Simulation summary

Calculations on P-copper tungsten sulfide with GW (G₀W₀@PBEsol) yield a calculated minimum direct band gap of 2.623 eV.
Calculations on Al3Fe in Pm-3m with PBE+SOC (remark: doubtful) yield a volume per atom of 14 A^3/atom.
With BLYP, we obtain for Pb2CGe in #156 (remark: doubtful: it includes the strain energy of another functional's geometry) an E_f of 1.0 eV atom⁻¹.
Calculations on Bi3AlO6 in #146 with PBEsol yield a calculated band-gap energy of 2.2 eV.
Calculations on Zr2Si4CGe5 in P3m1 with PET-OMat-S (machine-learned potential) yield a lowest zone-center optical phonon frequency (negative if imaginary) of 20.28 cm^-1.
With PET-OMat-S (machine-learned potential), we obtain for HfWO5 in #31 (-2.4% strain applied along the [100] axis) a volume per atom of 14 A^3/atom.
With PET-MAD-S 1.6 (machine-learned potential), we obtain for In2AlP2As in P3m1 an E_f of -0.4 eV atom⁻¹.
Calculations on WTeReO9 in #156 with PBE (remark: doubtful: the average over energy may be far from the value at the Fermi level itself, and can even change the other way) yield a near-Fermi-level density of states (DOS, window half-width ≈ 0.4 eV) of 0.250 states/eV per atom.
Calculations on Cd3SSe2 in #139 with optB88-vdW yield a near-Fermi-level density of states (DOS, window half-width ≈ 0.2 eV) of 0.244 states/eV per atom.
Calculations on ZnAl2SiO6 in #164 with optB88-vdW yield a calculated minimum direct band gap of 0.671 eV.
Calculations on MnFePtPd in #47 (P = 10 GPa) with r2SCAN yield a near-Fermi-level density of states (DOS, window half-width ≈ 0.4 eV) of 0.518 states/eV per atom and a largest single-site spin moment (m_max) of 3.880 Bohr magnetons.
With PBE0, we obtain for tetragonal PTO (+2% biaxial strain parallel to (001), zero out-of-plane strain) a calculated minimum direct band gap of 4.260 eV.
With PBEsol, we obtain for Co in Im-3m a magnetic moment of 1.7 μB/atom. Experimentally, it has a saturation moment per atom of 1.41 μB (bcc).
With rev-vdW-DF2, we obtain for 2H-WSe2 in P63/mmc a G_VRH of 37.76 GPa, a VRH Young's modulus of 90.72 GPa, a C11 of 191.5 GPa, a C12 of 38.08 GPa and a C13 of 11.50 GPa. Experiment gives WSe2 (P63/mmc) a Young's modulus of 258.6 GPa (monolayer).
Calculations on Ag2Co7Sn3 in P3m1 with MACE-MPA-0 (machine-learned potential) (remark: without LO-TO splitting) yield a highest phonon wavenumber at q = 0 (without LO–TO splitting) of 219 cm^-1.
Calculations on Co3Pt in #221 (P = 15 GPa) with EAM (force field) (remark: without LO-TO splitting) yield a highest phonon wavenumber at q = 0 (without LO–TO splitting) of 316 cm^-1.